Simulation summary

According to rev-vdW-DF2//r2SCAN+rVV10, tricarbonyl(1,3-cyclohexadiene)ruthenium adsorbed on a full inhibitor layer of bis(dimethylamino)dimethylsilane (bound by SiMe2(NMe2)2 → SiC4H12N* + C2H6N*; 1.1 per nm²), less one molecule per cell, on clean TiN (100) facet (supercell area of 1.78 nm²) (remark: not checked against measurements) has a ΔE_ads for the molecularly adsorbed state (negative = stable) of -0.86 eV.
According to PBEsol (partly with r2SCAN force constants) + T-matrix and Boltzmann transport, Cu on B's site in BN [F-43m] (charge -2, no free-carrier scattering, 1e20 defects/cm³) (remark: the same calculation in r2SCAN missed its lab check on dopants that give free carriers; the defect's scattering is probably a little low; from a small supercell, whose images affect the defect strongly) has a reduction in lattice thermal conductivity at 300 K of 61 % and an increase in inverse thermal conductivity at 300 K of 1.8 m K/kW.
At the LAK on r2SCAN geometries level, an In atom (bonded to 6 O; to 5 O without the defect; 3.92 Å from the defect) at interstitial H (charge -1; as H on metal; nearest metals Zn at 1.6 Å, Zn at 1.7 Å, Zn at 2.5 Å, Zn at 2.9 Å and Zn at 3.1 Å) in InGaZnO4 (amorphous, low density, 5.53 g/cm³) (remark: such values missed their lab check, which had only other elements; a learned potential made the glass; usually not the lowest form at this charge; includes a lasting rearrangement of the glass; the sign means little, as η is near 1) shows a ¹¹⁵In NMR quadrupolar coupling parameter C_Q of -106 MHz.
According to HSE06 ΔSCF on r2SCAN+rVV10 geometries, an O atom (in a molecule with no bond to the surface; bonded to H and C; donating an H bond to O) of intact adsorbed acetic acid on amorphous SiO2 bearing 4.1 OH groups per square nanometer (adsorbed at a surface density of 0.69 × 10¹⁴ per cm²) (remark: not checked against measurements; one small patch, and a learned potential made the glass; the surface is metastable, as it has a lower form) has a BE(O 1s) − BE(O 1s of O bonded to H and C in gaseous AcOH) of -0.44 eV.
At the r2SCAN+rVV10 level, ZrCp(NMe2)3 adsorbed on bare Cu(111) (coverage 0.67 per nm², intact) shows a Bader charge on the adsorbate (net, positive for electron loss) of 0.08 e and a work function shift upon adsorption of -1.53 eV.
According to dielectric-dependent range-separated hybrid r2SCAN, O2 on S's site in free-standing monolayer 1T-PtS2 (remark: such values missed their lab check) has a (0/+) level relative to the valence band maximum of 0.15 eV, a (0/+) level's depth below the conduction band minimum of 3.01 eV, a vacuum-referenced (+1/0) charge transition level of -7.11 eV, a (-/0) level relative to the valence band maximum of 2.94 eV, a (-/0) level's depth below the conduction band minimum of 0.22 eV and a vacuum-referenced (0/-1) charge transition level of -4.33 eV.
At the PW6B95-D3(BJ)//ωB97X-D3(BJ) level, the reactant complex of the gas-phase abstraction Ru(CH2CHCHCH2)(PhEt) + OH → Ru(cyclo[C(CH2CH2)CHCHCHCHCH])(CH2CHCHCH2) + H2O (doublet; PhEt: ethylbenzene) (remark: not checked against measurements) shows an enthalpy at 298 K with respect to the infinitely separated reactants of -132.9 kJ mol⁻¹.
At the BEEF-vdW on rescaled rev-vdW-DF2 geometries level, inward hopping of H at the Ir (111) facet (H coverage 15.5 nm⁻² (9 per cell), least strongly bound atom, lowest-energy subsurface site at depth ≤ 2.15 Å → lowest-energy site at depth 2.15–4.3 Å, others stay on the surface) (remark: not checked against measurements) shows an overall activation barrier Ea (not ZPE-corrected) of 0.52 eV.